When an unsupported 3-cation-layer Hf₀.₅Zr₀.₅O₂ (011) slab cleaved from the centrosymmetric orthorhombic Pbcn phase (indices based on a 4.9 × 5.7 × 5.2 Å unit cell, layered Hf/Zr ordering, bare surfaces) is calculated with r2SCAN+rVV10 (remark: not checked against measurements; it may have no barrier to the lower form; only metastable), the average bond length of 2-fold coordinated O at the surface with the lower vacuum level is 1.98 angstrom, the average net charge from Bader partitioning for oxygen bonded to 2 cations at the surface with the lower vacuum energy level is -1.24 e, the average bond length of 3-fold coordinated O at the surface with the lower vacuum level is 2.11 angstrom and the average net charge from Bader partitioning for oxygen bonded to 3 cations at the surface with the lower vacuum energy level is -1.32 e.

When an isolated slab with 8 metal-atom layers built from bulk ferroelectric Pca21 HfO₂ in the (101) orientation (c as the polar axis, H⁺ adsorbed on the negative surface and O exchanged for N on the positive surface, 1 of each per cell of area 36 Å²) is calculated with r2SCAN+rVV10 (remark: not checked against measurements), the ⟨dM–O⟩ for μ_2-O at the positive polar surface is 2.01 angstrom, the average net atomic charge (Bader) of oxygen with 2 cation neighbors at the polarization's positive face is -1.29 e, the ⟨dM–O⟩ for μ_3-O at the positive polar surface is 2.12 angstrom and the average net atomic charge (Bader) of oxygen with 3 cation neighbors at the polarization's positive face is -1.33 e.